Calculated properties

| Compound | Symmetry | Case | Functional | Largest shift of a host atom [Å] |
|---|---|---|---|---|
| N$_3$TaTiW | P3m1 | $\mathrm{O_{i}}^{0}$ defect, periodic cell with 24 atoms | r2SCAN meta-GGA | 0.630 |
| AsB$_6$Ga | C2 | $\mathrm{O_{i}}^{0}$ defect, periodic cell with 32 atoms | r2SCAN meta-GGA | 0.411 |
| cristobalite-type BO$_4$P | I$\bar{4}$ | $\mathrm{B_{i}}^{0}$ defect, periodic cell with 30 atoms | DFT (PBE) | 1.508 |
| Al6P5N | P31m | neutral Al vacancy (site 1 of 3), 36-atom cell | DFT (PBE) | 1.634 |
| CdI2-type Cl$_2$Mg | - | $\mathrm{Cu_{i}}^{0}$ defect, periodic cell with 27 atoms | rev-vdW-DF2 | 0.120 |
| rhombohedral Sb | R-3m | neutral H interstitial, 32-atom cell | DFT (PBEsol) | 0.222 |
| Ge | P-3m1 | neutral O interstitial, under +1.5% of biaxial strain in the (0001) plane, 36-atom cell | DFT (PBEsol) | 0.419 |
| ordered Hf$_{0.75}$Zr$_{0.25}$O$_2$ | I$\bar{4}$2m | $\mathrm{Cu_{i}}^{0}$ defect, periodic cell with 24 atoms | DFT (PBE) | 0.287 |
| ReO3-type O$_3$W | - | $\mathrm{Li_{i}}^{0}$ defect, periodic cell with 32 atoms | r2SCAN meta-GGA | 0.035 |
| Al$_6$LuTh | P$\bar{6}$m2 | $\mathrm{C_{i}}^{0}$ defect, periodic cell with 24 atoms | r2SCAN meta-GGA | 0.045 |
| CoNiSi4 | Pmmn | neutral Co interstitial, 24-atom cell | DFT (PBEsol) | 0.113 |
| NbS2 | P63/mmc | neutral S interstitial, 24-atom cell | PBE+D3(BJ) | 2.464 |
| Ge7Si3 | Cm | neutral Li interstitial, 30-atom cell | DFT (PBEsol) | 0.104 |
| Li$_2$O$_6$SbTa | R3 | $\mathrm{Li_{i}}^{0}$ defect, periodic cell with 40 atoms | DFT (PBEsol) | 0.482 |
| Mg3CdTe4 | P-43m | neutral Cd interstitial, 32-atom cell | DFT (PBE) | 0.225 |
| lacunar spinel GaNb$_4$Se$_8$ | - | $\mathrm{Ga_{i}}^{0}$ defect, periodic cell with 26 atoms | DFT (PBE) | 0.287 |
| InBAlAs3 | Imm2 | neutral Al interstitial, 30-atom cell | DFT (PBEsol) | 1.387 |
| rutile IrO$_2$ | - | $\mathrm{H_{i}}^{0}$ defect, periodic cell with 24 atoms | DFT (PBEsol) | 0.302 |
| ZnWO4 | P2/c | neutral F interstitial, 24-atom cell | DFT (PBEsol) | 0.724 |
| In2AlAs3 | Cm | neutral Cu interstitial, 30-atom cell | DFT (PBE) | 0.126 |
| ordered In$_{0.5}$Ga$_{0.5}$N | P$\bar{4}$m2 | $\mathrm{Ga_{i}}^{0}$ defect, periodic cell with 32 atoms | DFT (PBEsol) | 1.079 |
| ordered PbTi$_{0.5}$Hf$_{0.5}$O$_3$ | Pmm2 | $\mathrm{O_{i}}^{0}$ defect, periodic cell with 30 atoms | DFT-LDA | 0.716 |
| C$_5$GeSi$_4$Sn$_2$ | Pm | $\mathrm{V_{Si}}^{0}$ defect (site 2 of 4), periodic cell with 24 atoms | DFT (PBE) | 0.411 |
| CHfNTi | R3m | $\mathrm{H_{i}}^{0}$ defect, periodic cell with 28 atoms | DFT (PBE) | 0.157 |
| NbW | Cmmm | neutral O interstitial, 32-atom cell | DFT (PBE) | 0.343 |
| wurtzite BN | - | $\mathrm{N_{i}}^{0}$ defect, periodic cell with 36 atoms | DFT (PBEsol) | 0.612 |
| ordered Bi$_2$S$_{1.5}$Te$_{1.5}$ | P$\bar{1}$ | $\mathrm{Bi_{i}}^{0}$ defect, periodic cell with 30 atoms | PBE+D3(BJ) | 0.513 |
| MoSi2-type Al$_2$Os | - | $\mathrm{O_{i}}^{0}$ defect, biaxially strained by -1.6% in the (001) plane, cell of 27 atoms | DFT (PBE) | 0.410 |
| ordered In$_{0.8}$Al$_{0.2}$P$_{0.2}$As$_{0.8}$ | Cm | $\mathrm{Al_{i}}^{0}$ defect, periodic cell with 30 atoms | DFT (PBE) | 0.135 |
| GaAlAs2 | C222 | neutral Cu interstitial, 24-atom cell | DFT (PBE) | 0.112 |
| alpha-quartz SiO2 | P3221 | neutral O interstitial, 27-atom cell | DFT (PBEsol) | 0.865 |
| GeSn7 | P-43m | neutral Ge interstitial, 32-atom cell | DFT (PBE) | 0.122 |